Mg-doped monoclinic ZrO2 (P21/c) with Mg on 3.12% of cation sites and charge-compensating vacancies on 1.56% of O sites, polar-phase (111) in-plane lattice, ε∥ = 0%, this phase in its lowest-energy epitaxial orientation, single quasirandom Zr31MgO63 supercell
functional: r2SCAN+rVV10
remark: the monoclinic phase is strongly distorted
mean qB(Mg): 1.77 e
mean qB(Zr): 2.69 e
mean qB(O): -1.35 e

monoclinic (P21/c) HfO2 with Mg on 3.12% of the cation sites and compensating vacancies on 1.56% of the O sites, clamped to the polar phase's (001) plane at +3% biaxial strain, in its own lowest orientation, one quasi-random Hf31MgO63 cell
functional: r2SCAN+rVV10
mean qB(Mg): 1.77 e
mean qB(Hf): 2.72 e
mean qB(O): -1.37 e

magnesium-doped HfO2 in the polar Pca2_1 phase, Mg on 6.25% of cation sites with compensating V_O on 3.12% of O sites, (111) growth plane, +2% biaxial strain, disorder represented by a single quasi-random Hf30Mg2O62 supercell
functional: r2SCAN+rVV10
mean qB(Mg): 1.76 e
mean qB(Hf): 2.73 e
mean qB(O): -1.38 e